Computed values

crystal & system & method & remark & quadrupole coupling C_Q of ¹⁷O [MHz] & field-gradient asymmetry η \\
\hline
amorphous 2:1:1 indium-gallium-zinc oxide & O atom (bonded to 2 In and 1 Ga; 2.14 Å from the defect) at interstitial H (charge -1; as a hydroxyl; nearest metals In at 2.4 Å, In at 2.6 Å, Zn at 2.6 Å, In at 2.6 Å and In at 3.3 Å) & r²SCAN & such values missed their lab check; a learned potential made the glass; it may ionize in a larger cell; metals trap two of the electrons, and in HSE06 such forms are almost never as stable as charge +1 & 4.59 & 0.16 \\